Simulation summary

Pb3Sb2O8 (No. 12) by rev-vdW-DF2 → reciprocal of the direction-averaged inverse hole effective mass 1.475 m₀
Y3AsO6 (No. 148) by vdW-DF2 → reciprocal of the direction-averaged inverse hole effective mass 1.910 m₀
Pb3Ti2O5F4 (No. 139), under 4 GPa by DFT (r2SCAN) → reciprocal of the direction-averaged inverse hole effective mass 1.470 m₀
Na2ScBiSe2S2 (No. 10) by v2-sregTM → reciprocal of the direction-averaged inverse hole effective mass 0.441 m₀, 50th-percentile optical transition energy 4.397 eV
MgZn5S3Te3 (No. 156) by DFT (LDA) → reciprocal of the direction-averaged inverse hole effective mass 0.229 m₀
C6H4ClNO (P21), +1% biaxial strain in the (100) plane by rev-vdW-DF2 (remark: doubtful) → reciprocal of the direction-averaged inverse hole effective mass 3.182 m₀
Mg3Al2O6 (magnesium aluminum oxide) (No. 160) by DFT (PBEsol) → reciprocal of the direction-averaged inverse hole effective mass 3.002 m₀
CsRbK4Cl6 (C2/m) by BEEF-vdW (remark: doubtful) → reciprocal of the direction-averaged inverse hole effective mass 1.959 m₀
ordered CdSe0.75Te0.25 (No. 8) by vdW-DF-cx → reciprocal of the direction-averaged inverse hole effective mass 0.185 m₀
GaBr2 (gallium bromide) (No. 8) by mTASK → reciprocal of the direction-averaged inverse hole effective mass 0.739 m₀
CdSnO2 (Pmm2), at 8 GPa by rVV10 → reciprocal of the direction-averaged inverse hole effective mass 0.319 m₀
Cu4Zn2SiGeS8 (No. 5), +2% [010] uniaxial strain by BEEF-vdW → reciprocal of the direction-averaged inverse hole effective mass 0.754 m₀
Cu4Ca2SiGeS8 (No. 38) by DFT (r2SCAN) → reciprocal of the direction-averaged inverse hole effective mass 0.850 m₀
C5H3Cl2HgI2As (C2/c) by rVV10 → reciprocal of the direction-averaged inverse hole effective mass 0.742 m₀
hcp Ar, under 1 GPa by r2SCAN+rVV10 → reciprocal of the direction-averaged inverse hole effective mass 2.137 m₀
SiCl4 (No. 15) by DFT (LDA) (remark: doubtful) → reciprocal of the direction-averaged inverse hole effective mass 6.342 m₀
AuAlSnSe4 (I-4) by DFT (LDA) → reciprocal of the direction-averaged inverse hole effective mass 0.144 m₀
HfSn4Se10 (hafnium tin selenide) (No. 164), (0001) plane strained biaxially by +0.75% by rev-vdW-DF2 → reciprocal of the direction-averaged inverse hole effective mass 0.532 m₀, strain energy per atom 1.011 meV per atom, average of the two in-plane principal stresses (tension taken as positive) 0.839 GPa
InGa4Al2As7 (indium gallium aluminum arsenide) (No. 160), with the lattice vectors of InGa4Al2P7 by DFT (PBEsol) → reciprocal of the direction-averaged inverse hole effective mass 0.238 m₀
ordered Mg0.75Cd0.25F2 (No. 65), under biaxial strain of +3% in the (100) plane, other dimensions fixed by DFT (r2SCAN) (remark: doubtful) → reciprocal of the direction-averaged inverse hole effective mass 1.681 m₀
YbAsO4 (I41/amd), +3% uniaxial strain along [001], other dimensions held by hybrid DFT (HSE06) (remark: doubtful) → reciprocal of the direction-averaged inverse hole effective mass 2.664 m₀
CsLuCl2Br2 (No. 160) by DFT (PBEsol) → reciprocal of the direction-averaged inverse hole effective mass 1.538 m₀
Ca2BiTaO6 (calcium bismuth tantalum oxide) (No. 12) by DFT (PBEsol) → reciprocal of the direction-averaged inverse hole effective mass 0.567 m₀, Hill-averaged shear modulus G_H 56.56 GPa, E_VRH 149.8 GPa, VRH Poisson's ratio 0.324, polycrystalline P-wave velocity 5.651 km s⁻¹
C4H4GaI3N2 (No. 2), under biaxial strain of -3.6% in the (010) plane, other dimensions fixed by HSE06+D3(BJ) (remark: doubtful) → reciprocal of the direction-averaged inverse hole effective mass 1.496 m₀